PBEsol + Kubo-Greenwood run on elemental rhodium in No. 225, randomly distributed substitutional Hf on Rh sites, defect-to-lattice-site ratio 2.9:100, frozen ions, orientationally averaged finished: residual electrical resistivity = 8.5 μΩ·cm, residual resistivity per unit defect concentration = 2.9 μΩ cm per % of sites
transition-state theory on HSE06-D3(BJ)//r²SCAN+rVV10 with a ωB97M-V cluster correction run on α-cristobalite SiO2(101) with 4.9 single silanols per nm², reaction O-H* + Co(EtCp)2 → O-Co(EtCp)* + EtCpH (first ligand exchange), 1.63 nm² cell (remark: r2SCAN+rVV10 missed its lab check on barriers; a spin crossing wasn't calculated; its electronic state is in doubt; the products lie above the transition state) finished: log10 of the rate constant in s⁻¹ from the adsorbed state at 100 °C = -4.1, log10 of the rate constant in s⁻¹ from the adsorbed state at 200 °C = -0.6, log10 of the rate constant in s⁻¹ from the adsorbed state at 300 °C = 1.7, log10 of the rate constant in s⁻¹ from the adsorbed state at 400 °C = 3.4
PBEsol (partly with r²SCAN force constants) + T-matrix and Boltzmann transport run on zinc-blende Ge0.5Si0.5, Co replacing Si, ordered approximant, zero net defect charge, unpaired electrons: 1 (remark: the same calculation in r2SCAN missed its lab check; leaves out scattering by the defect's spin or reorientation; rough, as it's largely extrapolated to long waves; rough, as its electronic state depends on the k-points; the real, disordered material conducts heat much less well) finished: lattice thermal conductivity at room temperature for a defect concentration of 1 × 10²¹ cm⁻³ = 10.4 W m⁻¹ K⁻¹
HSE06 hybrid DFT run on baddeleyite-type hafnium(IV) oxide, complex of C replacing O and La replacing Hf, most stable geometry for each charge state (remark: the supercell may bias an open shell's anisotropy; its two charges lie on unlike sites or axes; not checked against measurements) finished: ε(-1/-2) − E_VBM at ΔV/V = -1.5% (hydrostatic) = 3.755 eV, ε(-1/-2) − E_VBM at ΔV/V = +1.5% (hydrostatic) = 3.621 eV, CTL (-1/-2) referenced to the valence band edge, +2% in-plane biaxial strain on (001) = 3.445 eV, (-1/-2) charge transition level above the VBM at -1% strain under uniaxial stress along [100] = 3.789 eV, (-1/-2) charge transition level above the VBM at +1% strain under uniaxial stress along [100] = 3.562 eV
transition-state theory on r²SCAN+rVV10 run on bare In0.5Ga0.5As(110), etch step *AsH2 + *AsH → *As + AsH3(g) (AsH3 forming from AsH2 and a neighbouring AsH; once the site has reacted with 3 HBr), 1.46 nm² cell (remark: not checked against measurements; a higher saddle may lie on the way; the alloy is an ordered stand-in; the initial surface may have a lower form) finished: barrier-crossing rate constant at 25 °C, expressed as log10(k/s⁻¹) = -16.1, barrier-crossing rate constant at 250 °C, expressed as log10(k/s⁻¹) = -3.3, barrier-crossing rate constant at 600 °C, expressed as log10(k/s⁻¹) = 3.6
DFT-LDA run on antipolar o-Hf0.75Zr0.25O2 (Pbca) with 6.25% Al cation substitution compensated by 1.56% vacancies on the O sublattice, cell and ions relaxed to zero stress, single Hf23Zr7Al2O63 SQS cell (remark: not checked against measurements) finished: energy relative to the polar orthorhombic Pca2_1 phase = -4.5 meV per formula unit
binary-encounter-Bethe (BEB) theory on G0W0 levels//ωB97X-D3(BJ) run on gaseous NMe, name: methylnitrogen (remark: not checked against measurements) finished: Maxwell-averaged electron ionisation rate coefficient ⟨σv⟩ at Te = 2 eV = 5.9e-17 m³/s, Maxwell-averaged electron ionisation rate coefficient ⟨σv⟩ at Te = 3 eV = 6.1e-16 m³/s, Maxwell-averaged electron ionisation rate coefficient ⟨σv⟩ at Te = 5 eV = 4.8e-15 m³/s, Maxwell-averaged electron ionisation rate coefficient ⟨σv⟩ at Te = 10 eV = 2.9e-14 m³/s
r²SCAN on r²SCAN+rVV10 geometries run on bare Si(100) slab with p(2×2) dimer buckling, surface Si atom (bonded to 3 Si, and to N of the adsorbate; 0.4 Å below the adsorbate-free surface's top heavy atom; one of 2 alike) beside intact adsorbed Hf(NEtMe)4, surface concentration Γ = 0.42 nm⁻² finished: ground-state QTAIM charge of Si = 0.41 e, final-state partial charge on Si from Bader analysis, including the charge of the core hole = -0.51 e
transition-state theory with Eckart tunneling on r²SCAN-D4//ωB97X-D3(BJ) run on Sb(N(CH3)2)3 + CH3 → Sb(CH3NCH2)(N(CH3)2)2 + CH4 in the gas phase finished: log10 k at 100 °C (high-pressure limit, k in cm³ molecule⁻¹ s⁻¹) = -14.8, log10 k at 200 °C (high-pressure limit, k in cm³ molecule⁻¹ s⁻¹) = -14.5, log10 k at 300 °C (high-pressure limit, k in cm³ molecule⁻¹ s⁻¹) = -14.2, log10 k at 400 °C (high-pressure limit, k in cm³ molecule⁻¹ s⁻¹) = -14.0
DFT (PBEsol) run on NaCl-type MgO with 8 Zn substituted for Mg per 16 formula units, single quasirandom supercell with P1 symmetry at zero stress, pseudocubic axes a, b, c from shortest to longest (remark: the same calculation in r2SCAN+rVV10 missed its lab check) finished: soft phonon frequency for polarization along a = 358 cm-1, soft-mode frequency (E ∥ b) = 341 cm-1, soft-mode frequency (E ∥ c) = 325 cm-1, soft-mode fraction of the ionic dielectric constant along a = 0.16, soft-mode fraction of the ionic dielectric tensor component ε_ion,bb = 0.10, soft-mode fraction of the ionic dielectric tensor component ε_ion,cc = 0.12
transition-state theory on r²SCAN+rVV10 run on single Na adatom on monolayer MoS2 (remark: this method missed its lab check on barriers; may depend on the cell and k-mesh) finished: Γ_hop per path in the easiest direction at 25 °C = 4.5e+10 s⁻¹, Γ_hop per path in the easiest direction at 100 °C = 1e+11 s⁻¹
HSE06 on r²SCAN+rVV10 geometries run on Pca2_1 Hf0.5Zr0.5O2 (010) slab in vacuum (6 cation layers), 1:1 replacement of O with NH on both faces, 1 per face per 27 Å² cell, Hf and Zr occupying alternate planes, polar along c (remark: not checked against measurements; the bare film is only metastable) finished: total-energy change per substitution of NH for O on the bare film, with uptake of NH3 and release of H2O (negative when energetically favoured) = 1.102 eV
LAK on r²SCAN geometries run on amorphous In-Zn oxide (In:Zn = 1:5), Zn atom (bonded to 4 O; 3.86 Å from the defect) at an O vacancy with one H 4.0 Å away (charge -1; as H on metal; the missing O was bonded to 4 Zn; the metals nearest to the vacant site are In at 1.9 Å, Zn at 2.0 Å, Zn at 2.0 Å, Zn at 2.0 Å and In at 3.2 Å) (remark: such values missed their lab check; a learned potential made the glass; it may ionize in a larger cell; metals trap two of the electrons, and in HSE06 such forms are almost never as stable as charge +1) finished: C_Q(⁶⁷Zn) = -8.2 MHz
transition-state theory on ωB97M-V//r²SCAN+rVV10 run on hydroxylated β-Ga2O3(010) with 5.8 terminal and 5.8 bridging OH/nm², reaction O-Sn(OMe)3* + H2O → O-Sn(OH)(OMe)2* + MeOH (co-reactant's ligand exchange; following O-H* + Sn(OMe)4 → O-Sn(OMe)3* + MeOH; the grafted Sn is bonded to two O and one OH of the surface), in-plane supercell area 1.37 nm² (remark: r2SCAN+rVV10 missed its lab check on barriers) finished: log10 of the rate in s⁻¹ per unoccupied site for gas-phase reactant at 1 Torr crossing the barrier at 100 °C = -6.5, log10 of the rate in s⁻¹ per unoccupied site for gas-phase reactant at 1 Torr crossing the barrier at 200 °C = -4.8, log10 of the rate in s⁻¹ per unoccupied site for gas-phase reactant at 1 Torr crossing the barrier at 300 °C = -3.7, log10 of the rate in s⁻¹ per unoccupied site for gas-phase reactant at 1 Torr crossing the barrier at 400 °C = -2.9, log10 of the rate constant in s⁻¹ from the adsorbed state at 100 °C = -3.7, log10 of the rate constant in s⁻¹ from the adsorbed state at 200 °C = -0.3
HSE06 hybrid DFT run on AlSb in F-43m, interstitial K finished: nearest-neighbour K–Al distance, charge state +1 = 2.86 Å
r²SCAN+rVV10 run on wurtzite ZnO(10-10) fluorinated to 11.9 F/nm², surface Zn atom (bonded to 2 F and O, and to F of the adsorbate; 1.1 Å below the adsorbate-free surface's top heavy atom) beside reacted WF6 (split into F5W (on O and Zn) and F (on Zn)), surface concentration Γ = 0.75 nm⁻² (remark: the surface is metastable, as it has a lower form; other products may be lower) finished: shortest Zn–F bond length = 1.90 Å, maximum Zn–F bond length = 2.00 Å, bond length d(Zn-O) = 1.90 Å, length of the Zn-F bond to the adsorbed species = 2.16 Å
HSE06-D3(BJ)//r²SCAN+rVV10 run on GaP(110) slab, otherwise clean, reaction PH2* + H* → PH* + H2(g) (elimination from an adsorbed fragment; the group's H leaves with the other site's H, and its P atom bonds to that site) at two bonded surface atoms (Ga-PH2 and P-H), A_cell = 1.25 nm² (remark: not checked against measurements; the surface rearranged as it relaxed) finished: E(separated products) − E(initial state) = 1.26 eV, energy change to the adsorbed products, before desorption = 1.20 eV, energy required to desorb the gaseous product = 0.06 eV
PBEsol ΔSCF on HSE06 geometries run on nitrided SiO2 film on a 4H-SiC(11-20) substrate, N atom (bonded to 1 H at 1.03 Å and 3 Si at 1.84 to 1.90 Å; bonded to the added H; 0.8 Å into the 4H-SiC from the interface) at interstitial H (charge +1; 0.1 Å into the amorphous SiO2 from the interface) in a stack (remark: atoms' shifts narrowly missed their lab check; one small model of the interface) finished: N 1s XPS peak position in binding energy (4H-SiC VBM at zero, calibrated to one measured peak) = 399.47 eV
r2SCAN meta-GGA run on sodium-doped ZnTe (F-43m) with a dopant concentration of 5.6×10²⁰ atoms/cm³ (3.12% of the zinc replaced), periodically repeated neutral impurities, r2SCAN+rVV10 lattice of the pure host (remark: the same calculation in HSE06 missed its lab check) finished: rigid-band optical mass change on switching on spin-orbit coupling (undoped host at the same hole concentration) = 13 %
r²SCAN+rVV10//rev-vdW-DF2 run on step Ru(chd)(CO)3* → Ru(cyclo[CH2CHCHCHCHCH])(CO)3* + H* on an Ru(0001) slab carrying 3.8 preadsorbed CO per nm², 1.59 nm² cell, chd: 1,3-cyclohexadiene (remark: the same calculation in rev-vdW-DF2 missed its lab check on clean surfaces' barriers; it binds differently on the clean surface) finished: TS energy shift, covered minus clean surface, gas-referenced = 0.61 eV
HSE06 hybrid DFT run on 4H-SiC in P63mc, vacancy of C next to a vacancy of Si, in its lowest form at each charge (remark: the spin is unsure; not checked against measurements) finished: relaxation volume at charge +1, Fermi level at the top of the valence band = 0.5 Å^3, charge-state +1 relaxation volume, Fermi level pinned to the conduction band edge = 0.8 Å^3, gradient of formation energy against tensile biaxial strain, (001) plane, charge +1, p-type limit (EF at VBM) = 42 meV/%, dE_f/dε for uniaxial stress ∥ [100] (ε > 0 in tension, q = +1, EF = E_VBM, min. over orientations) = -3 meV/%, strain coefficient of the formation energy (tension positive) for uniaxial loading along [100] with free lateral relaxation, most positive over orientations, charge +1, Fermi level at EV = 26 meV/%
LC-ωPBE-D3(BJ)/SMD//B3LYP-D4 run on wet-etch reaction in which liquid water breaks the Ge-Ge bond of germanium modeled as a Ge(GeH3)(OH)2-GeH3 cluster, no further explicit waters, etchant at 1 mol/L, an alternative to the lowest path found, direct path with no adduct (remark: this method missed its lab check; ωB97M-V's barriers for Ge and SiGe are far above those from measured etch rates) finished: overall free-energy barrier ΔG‡ (25 °C, largest climb from the reactants or any earlier minimum) = 189.2 kJ/mol
r²SCAN+rVV10 run on otherwise clean (110)-oriented InSb surface, reaction PH3(g) + CH3* → PH2* + CH4(g) (exchange with a surface group; the molecule's H atom bonds to the surface group's C atom, and the rest of the molecule stays on the surface) at a surface In atom, next to an H-covered Sb atom, in-plane cell area 1.80 nm² (remark: not checked against measurements) finished: ΔE‡ (from the adsorbed state) = 1.09 eV, energy of the transition state above the separated reactants = 0.41 eV, Eb,rev referenced to the adsorbed products = 1.33 eV
LAK on r²SCAN geometries run on amorphous InGaZnO4 (cooled at 270 K/ps), In atom (with a share of the trapped electrons; neighbours O at 2.16, 2.28, 2.37 and 2.57 Å; nearest metal Zn at 2.99 Å; 2.62 Å from the defect) at interstitial H (charge -1; as a hydroxyl; nearest metals In at 2.4 Å, In at 2.6 Å, Zn at 2.6 Å, Zn at 2.8 Å and Ga at 2.9 Å) (remark: such values missed their lab check, which had only other elements; a learned potential made the glass; it may ionize in a larger cell; metals trap two of the electrons, and in HSE06 such forms are almost never as stable as charge +1; includes a lasting rearrangement of the glass) finished: quadrupole coupling constant C_Q of ¹¹⁵In = -257 MHz, ηQ = 0.68
rev-vdW-DF2 run on reaction SiCl4* → SiCl3* + Cl* on Si-terminated MnP-type RhSi(011) (axes b < a < c) precovered with 3.8 CH2CHCH2 per nm², slab cell with a surface area of 1.58 nm² (remark: this method missed its lab check on clean surfaces' barriers; counts from the reactant's rearranged layer; the top may be too high, as its layer is in a higher form than the reactant's; the barrier may be too low, as DFT didn't follow the whole path) finished: ETS relative to the gas-phase reactant = 1.67 eV
r²SCAN+rVV10 run on β-Si3N4(0001) with 6.0 NH2 and 6.0 NH per nm², band of the less bonded N-H stretch of hydrogen-bonded NH2 bonded to Hf and Si (one mode per cell) at the reacting site after the step N-H* + HfI4 → N-HfI3* + HI, 1.5 nm² cell (remark: such values missed their lab check in r2SCAN+rVV10; the product may have lower forms; rough for a hydrogen-bonded group) finished: 0→1 transition wavenumber (Morse oscillator estimate) = 3244 cm-1
r2SCAN meta-GGA run on a-GaZnO (Ga:Zn = 1:5), O atom (bonded to 1 Ga and 2 Zn; 3.60 Å from the defect) at an O vacancy holding two H (charge +2; as one H on metal and a hydroxyl; the missing O was bonded to 1 Ga and 3 Zn; nearest metals Ga at 1.7 Å, Zn at 2.1 Å, Zn at 2.1 Å, Zn at 2.3 Å and Zn at 3.4 Å) (remark: not checked against measurements; a learned potential made the glass; without the cell's charged background, about 0.2 eV higher per unit of positive charge; with the core hole its sign may differ) finished: O 1s BE shift (initial state only) vs. mean O BE of the defect-free film = -0.10 eV, initial-state ΔBE(O 1s) vs. the same atom without the defect = 0.08 eV
r²SCAN with half a core hole run on a-GaZnO (Ga:Zn = 2:1), O atom (of a hydroxyl; neighbours Ga at 1.84 Å (which has 4 O), Zn at 2.00 Å (4 O); H at 0.973 Å; 0.97 Å from the defect) at interstitial H (charge +1; as a hydroxyl; nearest metals Ga at 2.5 Å, Zn at 2.6 Å, Ga at 3.2 Å, Zn at 3.3 Å and Ga at 3.3 Å), broadened by 1 eV, energy scale aligned to the experimental peak of ZnO (remark: not checked against measurements; a learned potential made the glass; includes a lasting rearrangement of the glass) finished: X-ray absorption cross section at the single peak of the oxygen K edge = 1.60 Mb
r²SCAN+rVV10//rev-vdW-DF2 run on reaction Ru(acac)3* → Ru(CH3C(O)CC(CH3)O)(acac)2* + H* on Al-terminated RuAl(100) precovered with 22.3 Ru per nm², 1.61 nm² cell, acac: acetylacetonate (remark: the same calculation in rev-vdW-DF2 missed its lab check on clean surfaces' barriers; may include the slab's own magnetism; the search may have missed a lower arrangement of the layer; it binds differently on the clean surface) finished: TS energy shift, covered minus clean surface, gas-referenced = -5.22 eV
B2GP-PLYP-D3(BJ)//ωB97X-D3(BJ) run on gas-phase dissociation CoCp(PF3) → Co(PF3) + Cp (remark: not checked against measurements) finished: bond dissociation energy at 0 K = 3.50 eV
rev-vdW-DF2 with spin-orbit coupling run on ZrSSe-GaSe heterobilayer in AbbA CbA stacking with ZrSSe uppermost, its Se atoms at the interface, Zr in the middle and S outermost, site order bottom to top, uppercase = anion, coherently strained layers (remark: not checked against measurements) finished: valence band edge vs. the vacuum level above the top surface (at 0.14 of the way along Γ→K) = -5.853 eV, layer 1 contribution to the VBM (layers counted from the bottom) = 79 %, layer 2 contribution to the VBM (layers counted from the bottom) = 21 %, CBM at M vs. vacuum (top surface) = -5.317 eV, contribution of layer 1 from the bottom to the conduction band minimum = 1 %, contribution of layer 2 from the bottom to the conduction band minimum = 99 %
rev-vdW-DF2 run on BH2 adsorbed on Ir(111) precovered with 1.9 acac per nm², 1.61 nm² cell, acac: acetylacetonate finished: shortest interfacial B–Ir bond, adsorbate B to surface Ir = 2.05 Å, shortest interfacial H–Ir bond, adsorbate H to surface Ir = 1.82 Å, d_max(B-H) within the adsorbate = 1.35 Å